Compound & Symmetry & System & Theory & Remark & Result \\
\hline
monoclinic HfNbSe$_{4}$ & #10 & ultrathin sheet, 3-layer & PBE+D3(BJ) & - & average nearest-neighbour interatomic distance 2.618 Å; out-of-plane distance between the outermost atoms 15.46 Å; average interlayer spacing 6.078 Å \\
ZrWN2 & P-6m2 & B substituting for N (next to 3 W and 2 Zr), 1 in 16 & DFT-PBEsol & - & mean density of states in a window of roughly ±0.4 eV centred on E$_{F}$ 0.369 states/eV per atom \\
dhcp Al & - & neutral lattice vacancy (site 2 of 2), supercell of 48 atoms & DFT-PBE & doubtful & mean density of states in a window of roughly ±0.4 eV centred on E$_{F}$ 0.434 states/eV per atom \\
cubic LiAg$_{3}$ & #225 & - & DFT-PBE & - & mean density of states in a window of roughly ±0.4 eV centred on E$_{F}$ 0.284 states/eV per atom; max. Γ phonon freq. (computed cell) 289.7 cm⁻¹ \\